First-principles data

Compound  Space group  Method  Heat of formation [eV per atom]  measured
tetragonal CaTiO3  I4/mcm  r2SCAN+rVV10  -3.49  CaTiO3 (Pnma): formation enthalpy -397.4 kcal/mol
Ta6RhSe2  I4/mmm  rev-vdW-DF2  -0.39  -
BiAsSe3  P21/c  r2SCAN+D4  -0.25  -
Na3CaOF3  Pm-3m  r2SCAN meta-GGA  -2.76  -